First-principles data

## ZrCrNi4 in F-43m, neutral Ni on the Zr site (Ni_Zr), 24-atom simulation cell
HSE06 results
remark: not the ground state
density of states within about 0.4 eV of the Fermi level: 0.466 states/eV per atom
spin polarisation near the Fermi level: -24.24 %
net spin moment of the cell: 25.19 μB
largest spin moment on one atom: 3.740 μB

## Rb2GeF6 in P-3m1
HSE06@PBE results
calculated band gap: 8.47 eV

## Hf3Ti5Si8 in Pm, neutral Ti vacancy (site 4 of 5), 32-atom cell
r2SCAN results
density of states within about 0.4 eV of the Fermi level: 0.412 states/eV per atom

## A15 Nb3Ir, Zr on the Ir site (Zr_Ir), sublattice concentration 1/8
HSE06 results
density of states within about 0.4 eV of the Fermi level: 0.549 states/eV per atom